Relaxed structures from a DFT study of Mg at the Σ19 (331)[1-10] symmetric tilt grain boundary in fcc Cu

They can include metastable forms and reference structures, such as a clean host or a free molecule. Learned potentials proposed many of the starting structures, and made any amorphous part.

A periodic cell (Cu223Mg), relaxed in r2SCAN with the first 40 atoms held:
224
Lattice="10.1135 0 0 5.0567 11.0209 0 0 0 23.4153" pbc="T T T"
Cu 6.321 10.588 0.041
Cu 8.849 10.588 0.041
Cu 11.377 10.588 0.041
Cu 13.906 10.588 0.041
Cu 3.793 7.366 0.924
Cu 6.321 7.366 0.924
Cu 8.849 7.366 0.924
Cu 11.377 7.366 0.924
Cu 2.528 1.456 1.102
Cu 5.057 1.456 1.102
Cu 7.585 1.456 1.102
Cu 10.113 1.456 1.102
Cu 3.793 3.481 1.735
Cu 6.321 3.481 1.735
Cu 8.849 3.481 1.735
Cu 11.377 3.481 1.735
Cu 5.057 9.271 1.764
Cu 7.585 9.271 1.764
Cu 10.113 9.271 1.764
Cu 12.641 9.271 1.764
Cu 2.528 3.761 21.651
Cu 5.057 3.761 21.651
Cu 7.585 3.761 21.651
Cu 10.113 3.761 21.651
Cu 6.321 8.992 21.681
Cu 8.849 8.992 21.681
Cu 11.377 8.992 21.681
Cu 13.906 8.992 21.681
Cu 5.057 6.966 22.313
Cu 7.585 6.966 22.313
Cu 10.113 6.966 22.313
Cu 12.641 6.966 22.313
Cu 1.264 1.856 22.492
Cu 3.793 1.856 22.492
Cu 6.321 1.856 22.492
Cu 8.849 1.856 22.492
Cu 3.793 5.078 23.374
Cu 6.321 5.078 23.374
Cu 8.849 5.078 23.374
Cu 11.377 5.078 23.374
Cu 5.057 5.629 2.313
Cu 7.583 5.629 2.313
Cu 10.112 5.626 2.308
Cu 12.642 5.626 2.308
Cu 1.262 0.128 2.716
Cu 3.79 0.129 2.713
Cu 6.319 0.13 2.713
Cu 8.848 0.129 2.713
Cu 3.791 7.696 3.339
Cu 6.318 7.698 3.341
Cu 8.845 7.696 3.339
Cu 11.375 7.692 3.328
Cu 2.525 2.155 3.479
Cu 5.055 2.153 3.483
Cu 7.583 2.153 3.483
Cu 10.114 2.155 3.479
Cu 3.794 4.237 4.114
Cu 6.319 4.238 4.12
Cu 8.845 4.237 4.114
Cu 11.376 4.236 4.112
Cu 5.053 9.691 4.283
Cu 7.583 9.691 4.283
Cu 10.109 9.691 4.271
Cu 12.641 9.691 4.271
Cu 10.108 6.244 4.905
Cu 12.643 6.244 4.906
Cu 5.056 6.253 4.919
Cu 7.582 6.253 4.92
Cu 1.262 0.691 5.144
Cu 3.779 0.699 5.133
Cu 6.319 0.686 5.139
Cu 8.858 0.699 5.133
Cu 11.375 8.244 5.818
Cu 2.526 2.743 5.855
Cu 5.059 2.729 5.862
Cu 7.578 2.73 5.862
Cu 10.11 2.743 5.855
Cu 6.318 8.261 5.853
Cu 8.849 8.261 5.856
Cu 13.901 8.261 5.856
Cu 11.375 4.798 6.549
Cu 3.801 4.787 6.551
Cu 6.318 4.796 6.561
Cu 8.834 4.787 6.551
Cu 10.079 10.284 6.744
Cu 12.67 10.285 6.744
Cu 5.064 10.273 6.785
Cu 7.572 10.273 6.784
Cu 5.063 6.819 7.418
Cu 7.575 6.819 7.417
Cu 10.088 6.792 7.395
Cu 12.662 6.792 7.395
Cu 6.318 1.216 7.623
Cu 1.261 1.26 7.601
Cu 3.786 1.251 7.607
Cu 8.85 1.251 7.608
Cu 2.525 3.346 8.226
Cu 5.059 3.325 8.231
Cu 7.577 3.325 8.231
Cu 10.111 3.346 8.226
Cu 6.319 8.822 8.37
Cu 8.796 8.822 8.367
Mg 11.376 8.846 8.406
Cu 13.956 8.821 8.367
Cu 3.803 5.358 8.975
Cu 6.318 5.36 8.984
Cu 8.833 5.358 8.975
Cu 11.375 5.381 8.968
Cu 5.058 10.899 9.411
Cu 7.577 10.899 9.411
Cu 10.092 10.934 9.473
Cu 12.657 10.934 9.473
Cu 5.058 7.238 9.949
Cu 7.575 7.238 9.949
Cu 1.259 2.038 9.989
Cu 3.772 2.045 9.999
Cu 6.316 2.034 10.011
Cu 8.86 2.045 9.999
Cu 10.081 7.197 9.981
Cu 12.665 7.196 9.981
Cu 2.52 4.082 10.607
Cu 5.052 4.059 10.611
Cu 7.581 4.058 10.611
Cu 10.113 4.081 10.607
Cu 8.858 9.144 10.788
Cu 13.883 9.144 10.788
Cu 6.314 9.15 10.786
Cu 11.371 9.063 10.907
Cu 3.806 5.924 11.706
Cu 6.314 5.933 11.68
Cu 8.823 5.924 11.706
Cu 11.371 5.945 11.706
Cu 1.267 0.423 11.753
Cu 3.787 0.425 11.76
Cu 6.323 0.4 11.762
Cu 8.86 0.424 11.76
Cu 3.791 3.631 12.629
Cu 6.322 3.639 12.634
Cu 8.854 3.632 12.629
Cu 11.379 3.642 12.629
Cu 5.059 9.554 12.813
Cu 7.58 9.554 12.813
Cu 10.09 9.573 12.849
Cu 12.662 9.572 12.848
Cu 2.526 1.741 13.482
Cu 5.058 1.734 13.478
Cu 7.586 1.734 13.477
Cu 10.118 1.741 13.481
Cu 3.791 7.533 13.46
Cu 6.32 7.529 13.451
Cu 8.849 7.534 13.459
Cu 11.377 7.552 13.458
Cu 2.528 5.381 14.027
Cu 5.057 5.375 14.03
Cu 7.584 5.375 14.03
Cu 10.114 5.381 14.027
Cu 6.321 10.882 14.432
Cu 8.839 10.889 14.445
Cu 11.378 10.886 14.446
Cu 13.917 10.889 14.444
Cu 3.793 3.311 15.049
Cu 8.85 3.311 15.05
Cu 11.378 3.316 15.05
Cu 6.322 3.308 15.051
Cu 5.059 8.858 15.2
Cu 7.586 8.858 15.2
Cu 10.113 8.861 15.213
Cu 12.645 8.861 15.213
Cu 3.793 6.767 15.832
Cu 6.321 6.767 15.829
Cu 8.85 6.767 15.832
Cu 11.378 6.768 15.83
Cu 2.525 1.323 16.002
Cu 5.055 1.321 16.003
Cu 7.587 1.321 16.003
Cu 10.116 1.323 16.002
Cu 2.529 4.754 16.63
Cu 5.058 4.753 16.629
Cu 7.585 4.753 16.629
Cu 10.113 4.754 16.63
Cu 6.321 10.325 16.861
Cu 8.848 10.325 16.867
Cu 11.378 10.326 16.87
Cu 13.907 10.325 16.867
Cu 1.264 2.754 17.568
Cu 3.792 2.752 17.567
Cu 6.321 2.751 17.567
Cu 8.849 2.752 17.567
Cu 5.057 8.261 17.566
Cu 7.585 8.261 17.566
Cu 10.113 8.261 17.572
Cu 12.641 8.261 17.572
Cu 3.793 6.199 18.272
Cu 6.321 6.199 18.27
Cu 8.848 6.199 18.272
Cu 11.377 6.198 18.271
Cu 2.527 0.749 18.503
Cu 5.056 0.749 18.506
Cu 7.585 0.749 18.506
Cu 10.113 0.749 18.503
Cu 2.528 4.184 19.134
Cu 5.057 4.184 19.134
Cu 7.585 4.183 19.134
Cu 10.113 4.184 19.135
Cu 6.32 9.755 19.303
Cu 8.848 9.755 19.305
Cu 11.377 9.755 19.307
Cu 13.905 9.755 19.305
Cu 5.055 7.665 19.933
Cu 7.583 7.665 19.933
Cu 10.112 7.664 19.935
Cu 12.64 7.664 19.935
Cu 1.264 2.191 20.079
Cu 3.792 2.191 20.079
Cu 6.32 2.191 20.079
Cu 8.849 2.191 20.079
Cu 3.792 5.64 20.7
Cu 6.32 5.64 20.699
Cu 8.848 5.64 20.7
Cu 11.377 5.64 20.7
Cu 2.528 0.12 21.105
Cu 5.056 0.12 21.106
Cu 7.585 0.12 21.105
Cu 10.113 0.12 21.105

A periodic cell (Cu223Mg), relaxed in r2SCAN with the first 40 atoms held:
224
Lattice="10.1135 0 0 5.0567 11.0209 0 0 0 23.4153" pbc="T T T"
Cu 6.321 10.588 0.041
Cu 8.849 10.588 0.041
Cu 11.377 10.588 0.041
Cu 13.906 10.588 0.041
Cu 3.793 7.366 0.924
Cu 6.321 7.366 0.924
Cu 8.849 7.366 0.924
Cu 11.377 7.366 0.924
Cu 2.528 1.456 1.102
Cu 5.057 1.456 1.102
Cu 7.585 1.456 1.102
Cu 10.113 1.456 1.102
Cu 3.793 3.481 1.735
Cu 6.321 3.481 1.735
Cu 8.849 3.481 1.735
Cu 11.377 3.481 1.735
Cu 5.057 9.271 1.764
Cu 7.585 9.271 1.764
Cu 10.113 9.271 1.764
Cu 12.641 9.271 1.764
Cu 2.528 3.761 21.651
Cu 5.057 3.761 21.651
Cu 7.585 3.761 21.651
Cu 10.113 3.761 21.651
Cu 6.321 8.992 21.681
Cu 8.849 8.992 21.681
Cu 11.377 8.992 21.681
Cu 13.906 8.992 21.681
Cu 5.057 6.966 22.313
Cu 7.585 6.966 22.313
Cu 10.113 6.966 22.313
Cu 12.641 6.966 22.313
Cu 1.264 1.856 22.492
Cu 3.793 1.856 22.492
Cu 6.321 1.856 22.492
Cu 8.849 1.856 22.492
Cu 3.793 5.078 23.374
Cu 6.321 5.078 23.374
Cu 8.849 5.078 23.374
Cu 11.377 5.078 23.374
Cu 5.056 5.627 2.309
Cu 7.584 5.627 2.309
Cu 10.112 5.626 2.306
Cu 12.641 5.626 2.306
Cu 1.262 0.124 2.716
Cu 3.79 0.125 2.714
Cu 6.319 0.125 2.713
Cu 8.848 0.124 2.714
Cu 3.79 7.694 3.336
Cu 6.318 7.693 3.337
Cu 8.846 7.694 3.335
Cu 11.375 7.693 3.331
Cu 2.527 2.144 3.481
Cu 5.055 2.145 3.48
Cu 7.583 2.145 3.48
Cu 10.111 2.144 3.481
Cu 3.792 4.231 4.108
Cu 6.319 4.233 4.112
Cu 8.846 4.231 4.108
Cu 11.376 4.23 4.105
Cu 5.054 9.683 4.281
Cu 7.582 9.683 4.281
Cu 10.11 9.684 4.277
Cu 12.639 9.684 4.277
Cu 5.055 6.247 4.912
Cu 7.582 6.247 4.912
Cu 10.11 6.242 4.9
Cu 12.64 6.242 4.9
Cu 1.262 0.671 5.147
Cu 3.789 0.672 5.143
Cu 6.318 0.672 5.14
Cu 8.848 0.672 5.143
Cu 2.525 2.728 5.846
Cu 5.054 2.728 5.847
Cu 7.581 2.728 5.847
Cu 10.111 2.727 5.846
Cu 8.845 8.25 5.848
Cu 11.374 8.243 5.829
Cu 3.79 8.25 5.848
Cu 6.318 8.251 5.851
Cu 3.792 4.786 6.539
Cu 6.317 4.792 6.549
Cu 8.842 4.785 6.539
Cu 11.374 4.783 6.536
Cu 5.053 10.244 6.791
Cu 7.581 10.244 6.791
Cu 10.108 10.246 6.779
Cu 12.64 10.245 6.78
Cu 5.054 6.815 7.411
Cu 7.582 6.815 7.411
Cu 10.107 6.796 7.384
Cu 12.642 6.797 7.384
Cu 1.26 1.23 7.595
Cu 3.783 1.233 7.586
Cu 6.317 1.224 7.585
Cu 8.851 1.233 7.587
Cu 2.524 3.316 8.212
Cu 5.057 3.306 8.213
Cu 7.576 3.305 8.213
Cu 10.108 3.316 8.212
Cu 11.374 8.787 8.329
Cu 6.318 8.812 8.376
Cu 8.854 8.814 8.381
Cu 13.896 8.813 8.382
Cu 3.809 5.313 8.949
Cu 8.824 5.313 8.949
Cu 11.373 5.328 8.948
Cu 6.317 5.33 8.967
Cu 5.057 10.871 9.412
Cu 7.576 10.871 9.411
Cu 10.097 10.88 9.388
Cu 12.649 10.88 9.39
Cu 5.065 7.208 9.912
Cu 7.566 7.209 9.912
Cu 10.065 7.169 9.857
Cu 12.678 7.169 9.857
Cu 1.258 2.02 9.974
Cu 3.779 2.014 9.97
Cu 6.314 2 9.966
Cu 8.849 2.013 9.971
Cu 5.053 4.033 10.607
Cu 7.578 4.033 10.607
Cu 2.523 4.056 10.601
Cu 10.108 4.055 10.601
Cu 6.313 9.106 10.812
Cu 8.791 9.091 10.823
Cu 13.949 9.088 10.825
Mg 11.37 9.021 10.877
Cu 1.267 0.414 11.733
Cu 3.805 0.405 11.73
Cu 8.842 0.404 11.731
Cu 3.786 5.949 11.662
Cu 6.312 5.932 11.669
Cu 8.838 5.948 11.662
Cu 11.369 5.979 11.652
Cu 6.324 0.453 11.773
Cu 3.792 3.671 12.636
Cu 6.322 3.655 12.64
Cu 8.851 3.67 12.635
Cu 11.378 3.683 12.63
Cu 5.066 9.588 12.839
Cu 7.573 9.588 12.838
Cu 10.075 9.615 12.89
Cu 12.677 9.615 12.89
Cu 2.526 1.756 13.448
Cu 10.119 1.755 13.448
Cu 6.321 7.545 13.437
Cu 3.789 7.553 13.436
Cu 8.853 7.553 13.436
Cu 5.048 1.753 13.477
Cu 7.596 1.752 13.477
Cu 11.378 7.567 13.466
Cu 2.527 5.406 14.023
Cu 5.056 5.4 14.021
Cu 7.585 5.4 14.021
Cu 10.114 5.406 14.022
Cu 6.322 10.916 14.446
Cu 8.83 10.924 14.468
Cu 11.378 10.917 14.464
Cu 13.927 10.924 14.468
Cu 3.791 3.325 15.046
Cu 8.852 3.325 15.046
Cu 11.378 3.329 15.04
Cu 6.322 3.322 15.05
Cu 5.06 8.873 15.201
Cu 7.586 8.872 15.2
Cu 10.112 8.877 15.224
Cu 12.646 8.877 15.225
Cu 3.793 6.782 15.822
Cu 6.322 6.781 15.822
Cu 8.85 6.782 15.822
Cu 11.378 6.781 15.836
Cu 5.055 1.342 16.012
Cu 7.587 1.342 16.012
Cu 2.523 1.35 16.007
Cu 10.119 1.35 16.007
Cu 2.529 4.766 16.626
Cu 5.057 4.766 16.625
Cu 7.586 4.766 16.625
Cu 10.114 4.766 16.626
Cu 6.321 10.339 16.863
Cu 8.847 10.339 16.873
Cu 11.378 10.34 16.877
Cu 13.909 10.339 16.873
Cu 3.792 2.768 17.571
Cu 6.321 2.767 17.572
Cu 8.85 2.768 17.571
Cu 11.378 2.771 17.571
Cu 5.057 8.271 17.565
Cu 7.584 8.271 17.565
Cu 10.113 8.271 17.577
Cu 12.642 8.271 17.577
Cu 3.792 6.208 18.268
Cu 6.32 6.208 18.267
Cu 8.848 6.207 18.268
Cu 11.377 6.206 18.274
Cu 2.527 0.759 18.505
Cu 5.056 0.759 18.51
Cu 7.585 0.759 18.51
Cu 10.113 0.759 18.505
Cu 2.529 4.194 19.136
Cu 5.057 4.194 19.134
Cu 7.585 4.194 19.134
Cu 10.112 4.194 19.136
Cu 6.32 9.761 19.303
Cu 8.848 9.761 19.306
Cu 11.377 9.762 19.31
Cu 13.906 9.761 19.307
Cu 5.055 7.669 19.932
Cu 7.583 7.669 19.932
Cu 10.111 7.668 19.937
Cu 12.64 7.668 19.937
Cu 1.263 2.197 20.08
Cu 3.791 2.198 20.081
Cu 6.32 2.199 20.081
Cu 8.849 2.198 20.08
Cu 3.792 5.643 20.701
Cu 6.32 5.644 20.7
Cu 8.848 5.643 20.701
Cu 11.377 5.642 20.702
Cu 2.528 0.122 21.105
Cu 5.056 0.122 21.107
Cu 7.585 0.122 21.107
Cu 10.114 0.122 21.105

A periodic cell (Cu223Mg), relaxed in r2SCAN with the first 40 atoms held:
224
Lattice="10.1135 0 0 5.0567 11.0209 0 0 0 23.4153" pbc="T T T"
Cu 6.321 10.588 0.041
Cu 8.849 10.588 0.041
Cu 11.377 10.588 0.041
Cu 13.906 10.588 0.041
Cu 3.793 7.366 0.924
Cu 6.321 7.366 0.924
Cu 8.849 7.366 0.924
Cu 11.377 7.366 0.924
Cu 2.528 1.456 1.102
Cu 5.057 1.456 1.102
Cu 7.585 1.456 1.102
Cu 10.113 1.456 1.102
Cu 3.793 3.481 1.735
Cu 6.321 3.481 1.735
Cu 8.849 3.481 1.735
Cu 11.377 3.481 1.735
Cu 5.057 9.271 1.764
Cu 7.585 9.271 1.764
Cu 10.113 9.271 1.764
Cu 12.641 9.271 1.764
Cu 2.528 3.761 21.651
Cu 5.057 3.761 21.651
Cu 7.585 3.761 21.651
Cu 10.113 3.761 21.651
Cu 6.321 8.992 21.681
Cu 8.849 8.992 21.681
Cu 11.377 8.992 21.681
Cu 13.906 8.992 21.681
Cu 5.057 6.966 22.313
Cu 7.585 6.966 22.313
Cu 10.113 6.966 22.313
Cu 12.641 6.966 22.313
Cu 1.264 1.856 22.492
Cu 3.793 1.856 22.492
Cu 6.321 1.856 22.492
Cu 8.849 1.856 22.492
Cu 3.793 5.078 23.374
Cu 6.321 5.078 23.374
Cu 8.849 5.078 23.374
Cu 11.377 5.078 23.374
Cu 5.056 5.627 2.313
Cu 7.584 5.627 2.313
Cu 10.111 5.628 2.307
Cu 12.642 5.628 2.307
Cu 1.262 0.129 2.709
Cu 3.792 0.128 2.713
Cu 6.319 0.129 2.716
Cu 8.846 0.128 2.713
Cu 3.792 7.693 3.337
Cu 6.318 7.689 3.34
Cu 8.844 7.692 3.337
Cu 11.375 7.694 3.335
Cu 2.527 2.153 3.478
Cu 5.055 2.156 3.483
Cu 7.582 2.156 3.483
Cu 10.11 2.153 3.478
Cu 3.791 4.243 4.121
Cu 6.319 4.244 4.121
Cu 8.847 4.243 4.121
Cu 11.376 4.243 4.095
Cu 5.057 9.689 4.274
Cu 7.579 9.689 4.274
Cu 10.11 9.686 4.278
Cu 12.639 9.686 4.278
Cu 5.054 6.249 4.928
Cu 7.583 6.25 4.929
Cu 10.108 6.253 4.912
Cu 12.642 6.253 4.912
Cu 1.262 0.684 5.131
Cu 3.793 0.684 5.135
Cu 6.318 0.686 5.141
Cu 8.844 0.684 5.135
Cu 2.527 2.745 5.841
Cu 10.109 2.745 5.841
Cu 11.375 8.248 5.843
Cu 3.801 8.26 5.841
Cu 8.835 8.26 5.841
Cu 5.053 2.753 5.853
Cu 7.583 2.753 5.853
Cu 6.318 8.252 5.852
Cu 11.374 4.8 6.523
Cu 3.782 4.811 6.583
Cu 6.317 4.812 6.576
Cu 8.853 4.812 6.583
Cu 10.115 10.244 6.777
Cu 12.633 10.245 6.777
Cu 5.053 10.257 6.771
Cu 7.581 10.257 6.772
Cu 5.061 6.827 7.438
Cu 7.576 6.827 7.438
Cu 10.084 6.845 7.407
Cu 12.666 6.845 7.407
Cu 1.26 1.246 7.561
Cu 3.801 1.235 7.565
Cu 6.317 1.248 7.574
Cu 8.833 1.235 7.564
Cu 2.551 3.303 8.212
Cu 5.061 3.339 8.227
Cu 7.572 3.339 8.227
Cu 10.082 3.304 8.212
Cu 6.318 8.826 8.365
Cu 8.84 8.825 8.365
Cu 11.375 8.794 8.37
Cu 13.911 8.825 8.365
Cu 3.825 5.366 9.031
Cu 6.317 5.367 9.024
Cu 8.81 5.367 9.031
Mg 11.374 5.365 9.035
Cu 5.054 10.892 9.366
Cu 7.578 10.892 9.366
Cu 10.112 10.876 9.369
Cu 12.634 10.877 9.369
Cu 1.258 1.997 9.937
Cu 3.803 1.976 9.942
Cu 8.826 1.976 9.942
Cu 6.315 1.985 9.954
Cu 5.058 7.273 9.964
Cu 7.573 7.273 9.964
Cu 10.078 7.306 9.993
Cu 12.667 7.306 9.993
Cu 5.059 3.992 10.629
Cu 7.573 3.992 10.629
Cu 2.553 3.946 10.656
Cu 10.079 3.947 10.656
Cu 6.313 9.19 10.779
Cu 8.822 9.212 10.78
Cu 11.37 9.194 10.784
Cu 13.917 9.213 10.78
Cu 3.777 5.906 11.655
Cu 6.312 5.916 11.664
Cu 8.845 5.907 11.655
Cu 11.368 5.915 11.696
Cu 1.267 0.445 11.759
Cu 3.796 0.447 11.771
Cu 6.324 0.438 11.768
Cu 8.852 0.448 11.772
Cu 3.81 3.667 12.688
Cu 6.322 3.661 12.668
Cu 8.835 3.668 12.689
Cu 11.379 3.663 12.676
Cu 5.058 9.559 12.815
Cu 7.58 9.559 12.815
Cu 10.107 9.557 12.81
Cu 12.644 9.557 12.81
Cu 3.793 7.525 13.431
Cu 6.321 7.529 13.437
Cu 8.848 7.526 13.432
Cu 11.377 7.538 13.449
Cu 5.06 1.749 13.493
Cu 7.585 1.749 13.494
Cu 2.531 1.753 13.49
Cu 10.114 1.754 13.49
Cu 2.529 5.393 14.049
Cu 5.059 5.396 14.045
Cu 7.582 5.396 14.045
Cu 10.112 5.393 14.05
Cu 6.322 10.888 14.429
Cu 8.849 10.885 14.429
Cu 11.378 10.881 14.426
Cu 13.908 10.885 14.429
Cu 3.793 3.314 15.08
Cu 6.321 3.316 15.072
Cu 8.85 3.314 15.08
Cu 11.378 3.315 15.075
Cu 5.059 8.858 15.191
Cu 7.586 8.858 15.191
Cu 10.113 8.859 15.192
Cu 12.646 8.859 15.192
Cu 3.794 6.777 15.83
Cu 6.322 6.777 15.833
Cu 8.849 6.777 15.831
Cu 11.378 6.777 15.835
Cu 2.528 1.317 16.003
Cu 5.058 1.315 16.002
Cu 7.584 1.315 16.003
Cu 10.113 1.316 16.003
Cu 2.529 4.763 16.643
Cu 5.058 4.764 16.64
Cu 7.585 4.764 16.64
Cu 10.114 4.763 16.643
Cu 6.321 10.322 16.858
Cu 8.849 10.322 16.858
Cu 11.378 10.321 16.857
Cu 13.906 10.322 16.858
Cu 1.264 2.751 17.572
Cu 3.793 2.751 17.573
Cu 6.321 2.752 17.571
Cu 8.849 2.751 17.573
Cu 5.056 8.265 17.565
Cu 7.585 8.264 17.565
Cu 10.113 8.264 17.565
Cu 12.642 8.264 17.565
Cu 3.792 6.205 18.276
Cu 6.321 6.205 18.276
Cu 8.849 6.205 18.276
Cu 11.377 6.205 18.277
Cu 2.528 0.745 18.502
Cu 5.056 0.745 18.502
Cu 7.584 0.745 18.501
Cu 10.113 0.745 18.502
Cu 2.528 4.185 19.137
Cu 5.056 4.185 19.137
Cu 7.585 4.185 19.136
Cu 10.113 4.185 19.137
Cu 6.32 9.755 19.302
Cu 8.848 9.755 19.303
Cu 11.377 9.755 19.302
Cu 13.905 9.755 19.303
Cu 5.055 7.667 19.934
Cu 7.584 7.667 19.934
Cu 10.112 7.667 19.935
Cu 12.64 7.667 19.935
Cu 1.264 2.189 20.079
Cu 3.792 2.189 20.079
Cu 6.32 2.189 20.079
Cu 8.849 2.189 20.079
Cu 3.792 5.641 20.702
Cu 6.32 5.641 20.702
Cu 8.848 5.641 20.702
Cu 11.377 5.641 20.702
Cu 2.528 0.12 21.105
Cu 5.056 0.119 21.105
Cu 7.585 0.119 21.104
Cu 10.113 0.119 21.105

A slab (Cu223Mg), relaxed in r2SCAN with the first 40 atoms held:
224
Lattice="10.1135 0 0 5.0567 11.0209 0 0 0 35.09" pbc="T T F"
Cu 2.552 3.727 16.193
Cu 5.08 3.727 16.193
Cu 7.609 3.727 16.193
Cu 10.136 3.727 16.193
Cu 6.344 9.017 16.222
Cu 8.873 9.017 16.222
Cu 11.401 9.017 16.222
Cu 13.929 9.017 16.222
Cu 5.08 7.002 16.866
Cu 7.609 7.002 16.866
Cu 10.136 7.002 16.866
Cu 12.665 7.002 16.866
Cu 1.288 1.802 16.977
Cu 3.816 1.802 16.977
Cu 6.344 1.802 16.977
Cu 8.873 1.802 16.977
Cu 3.816 5.092 17.889
Cu 6.344 5.092 17.889
Cu 8.873 5.092 17.889
Cu 11.401 5.092 17.889
Cu 6.344 10.6 18.014
Cu 8.873 10.6 18.014
Cu 11.401 10.6 18.014
Cu 13.929 10.6 18.014
Cu 3.816 7.354 18.901
Cu 6.344 7.354 18.901
Cu 8.873 7.354 18.901
Cu 11.401 7.354 18.901
Cu 2.552 1.525 19.023
Cu 5.08 1.525 19.023
Cu 7.609 1.525 19.023
Cu 10.136 1.525 19.023
Cu 3.816 3.534 19.698
Cu 6.344 3.534 19.698
Cu 8.873 3.534 19.698
Cu 11.401 3.534 19.698
Cu 5.08 9.261 19.727
Cu 7.609 9.261 19.727
Cu 10.136 9.261 19.727
Cu 12.665 9.261 19.727
Mg 10.143 6.095 6.097
Cu 1.295 0.403 6.467
Cu 3.825 0.392 6.473
Cu 6.348 0.392 6.473
Cu 8.878 0.403 6.467
Cu 5.087 5.929 6.48
Cu 7.54 5.926 6.501
Cu 12.747 5.926 6.502
Cu 3.832 3.892 7.167
Cu 6.341 3.892 7.167
Cu 8.869 3.925 7.158
Cu 11.418 3.926 7.158
Cu 5.086 9.425 7.183
Cu 7.613 9.413 7.176
Cu 10.143 9.393 7.171
Cu 12.673 9.413 7.176
Cu 2.558 1.908 7.944
Cu 7.613 1.907 7.945
Cu 10.142 1.926 7.932
Cu 5.085 1.896 7.954
Cu 3.833 7.445 7.988
Cu 6.337 7.445 7.987
Cu 8.86 7.433 7.979
Cu 11.424 7.433 7.979
Cu 2.557 5.359 8.841
Cu 5.084 5.361 8.828
Cu 7.612 5.359 8.84
Cu 10.141 5.378 8.781
Cu 6.349 10.884 8.834
Cu 8.877 10.871 8.838
Cu 11.404 10.871 8.838
Cu 13.933 10.884 8.834
Cu 3.819 3.304 9.617
Cu 6.348 3.304 9.617
Cu 8.879 3.313 9.606
Cu 11.402 3.314 9.606
Cu 10.14 8.849 9.649
Cu 5.084 8.864 9.658
Cu 7.607 8.858 9.655
Cu 12.673 8.858 9.655
Cu 10.14 1.298 10.45
Cu 8.878 6.818 10.44
Cu 11.403 6.818 10.44
Cu 2.555 1.295 10.454
Cu 5.084 1.29 10.459
Cu 7.612 1.294 10.455
Cu 3.82 6.823 10.45
Cu 6.347 6.823 10.45
Cu 2.556 4.752 11.248
Cu 5.083 4.754 11.242
Cu 7.611 4.752 11.248
Cu 10.14 4.756 11.234
Cu 6.347 10.315 11.31
Cu 8.876 10.309 11.307
Cu 11.405 10.309 11.307
Cu 13.933 10.315 11.309
Cu 1.29 2.721 12.082
Cu 3.819 2.719 12.088
Cu 6.347 2.719 12.088
Cu 8.876 2.721 12.081
Cu 5.083 8.294 12.103
Cu 7.612 8.292 12.101
Cu 10.14 8.29 12.099
Cu 12.668 8.291 12.101
Cu 3.819 6.217 12.86
Cu 6.347 6.218 12.86
Cu 8.876 6.217 12.853
Cu 11.403 6.217 12.853
Cu 2.555 0.718 12.973
Cu 5.083 0.715 12.974
Cu 7.611 0.718 12.973
Cu 10.139 0.72 12.973
Cu 2.555 4.169 13.69
Cu 5.083 4.17 13.688
Cu 7.611 4.169 13.69
Cu 10.14 4.17 13.687
Cu 6.347 9.753 13.808
Cu 8.876 9.752 13.808
Cu 11.404 9.752 13.808
Cu 13.932 9.753 13.808
Cu 5.085 7.679 14.488
Cu 7.613 7.679 14.487
Cu 10.141 7.678 14.486
Cu 12.67 7.679 14.487
Cu 1.292 2.16 14.574
Cu 3.821 2.159 14.575
Cu 6.348 2.159 14.576
Cu 8.877 2.16 14.574
Cu 3.818 5.635 15.272
Cu 6.347 5.635 15.272
Cu 8.875 5.636 15.268
Cu 11.403 5.636 15.269
Cu 2.553 0.103 15.592
Cu 5.082 0.102 15.592
Cu 7.61 0.103 15.592
Cu 10.138 0.103 15.591
Cu 5.08 5.649 20.299
Cu 7.609 5.649 20.298
Cu 10.137 5.649 20.298
Cu 12.665 5.649 20.299
Cu 1.288 0.157 20.624
Cu 3.817 0.157 20.624
Cu 6.345 0.157 20.624
Cu 8.873 0.157 20.624
Cu 3.814 7.695 21.319
Cu 6.342 7.695 21.319
Cu 8.87 7.695 21.319
Cu 11.399 7.695 21.319
Cu 2.55 2.191 21.416
Cu 5.079 2.192 21.415
Cu 7.607 2.192 21.416
Cu 10.136 2.191 21.416
Cu 3.813 4.269 22.094
Cu 6.342 4.269 22.094
Cu 8.87 4.269 22.094
Cu 11.398 4.269 22.094
Cu 5.078 9.709 22.215
Cu 7.606 9.71 22.215
Cu 10.135 9.71 22.215
Cu 12.663 9.71 22.215
Cu 5.078 6.257 22.92
Cu 7.606 6.257 22.92
Cu 10.134 6.257 22.92
Cu 12.663 6.257 22.92
Cu 1.285 0.733 23.041
Cu 3.814 0.733 23.041
Cu 6.342 0.733 23.041
Cu 8.87 0.733 23.041
Cu 2.551 2.803 23.803
Cu 5.079 2.803 23.803
Cu 7.608 2.803 23.803
Cu 10.136 2.803 23.803
Cu 3.815 8.259 23.814
Cu 6.343 8.259 23.814
Cu 8.871 8.259 23.814
Cu 11.4 8.259 23.814
Cu 3.814 4.83 24.587
Cu 6.342 4.83 24.587
Cu 8.871 4.83 24.586
Cu 11.399 4.83 24.586
Cu 5.078 10.3 24.664
Cu 7.607 10.3 24.664
Cu 10.135 10.3 24.664
Cu 12.663 10.3 24.664
Cu 5.079 6.823 25.436
Cu 7.607 6.823 25.435
Cu 10.135 6.823 25.435
Cu 12.664 6.823 25.435
Cu 1.286 1.326 25.457
Cu 3.815 1.327 25.457
Cu 6.343 1.327 25.457
Cu 8.871 1.327 25.457
Cu 2.55 3.382 26.228
Cu 5.078 3.382 26.228
Cu 7.606 3.382 26.228
Cu 10.135 3.382 26.228
Cu 6.343 8.855 26.263
Cu 8.871 8.855 26.263
Cu 11.399 8.855 26.263
Cu 13.928 8.855 26.263
Cu 3.814 5.425 27.103
Cu 6.343 5.425 27.103
Cu 8.871 5.425 27.103
Cu 11.399 5.425 27.103
Cu 5.079 10.936 27.141
Cu 7.608 10.936 27.141
Cu 10.136 10.936 27.141
Cu 12.664 10.936 27.141
Cu 1.286 1.922 27.894
Cu 3.815 1.922 27.894
Cu 6.343 1.922 27.894
Cu 8.871 1.922 27.894
Cu 5.079 7.401 27.911
Cu 7.607 7.401 27.911
Cu 10.136 7.401 27.911
Cu 12.664 7.401 27.911
Cu 2.551 3.931 28.594
Cu 5.079 3.931 28.594
Cu 7.607 3.931 28.594
Cu 10.136 3.931 28.594
Cu 6.345 9.416 28.613
Cu 8.873 9.416 28.613
Cu 11.401 9.416 28.613
Cu 13.93 9.416 28.613
